Calculated properties

GaTe (R3m), freestanding sheet, layer count 2
functional: optB88-vdW
cleavage energy: 0.3 J/m^2

B₄N₃P (R3̄m), freestanding sheet, layer count 2
functional: PET-OMAD-S+D3(BJ) (machine-learned potential)
cleavage energy: 0.4 J/m^2

6R-TaS₂ (R3m), freestanding sheet, layer number N = 1
functional: PBE+D3(BJ)
cleavage energy: 0.7 J/m^2

ε-InSe (P6̄m2), freestanding sheet, layer number N = 1
functional: PBE+D3(BJ)
cleavage energy: 0.3 J/m^2

4H-SnS2 (P63mc), sheet, 2 layers
functional: PBEsol+D3(BJ)
cleavage energy: 0.5 J/m^2

Nb₂ZrHf₂S₁₀ (Cm), freestanding sheet, layer number N = 1
functional: r2SCAN+D3(BJ)
cleavage energy: 0.4 J/m^2

GeSb₂SeTe₃ (R3m), freestanding sheet, layer number N = 1
functional: LDA
cleavage energy: 0.4 J/m^2

Mo₂WS₆ (Cm), freestanding sheet, layer count 2
functional: r2SCAN+D3(BJ)
cleavage energy: 0.5 J/m^2

PdNb2S6 (C2/m), sheet, 1 layer
functional: PBE+D3(BJ)
cleavage energy: 0.5 J/m^2

Pt₂HfS₆ (C2/m), freestanding sheet, layer number N = 1
functional: PET-MAD-S 1.6+D3(BJ) (machine-learned potential)
cleavage energy: 0.4 J/m^2

Sb₂Se₃ (Pnma), freestanding sheet, layer count 4
functional: PBE+D3(BJ)
cleavage energy: 0.6 J/m^2

In₄TeSeS₂ (Cm), freestanding sheet, layer number N = 1
functional: vdW-DF-cx
cleavage energy: 0.3 J/m^2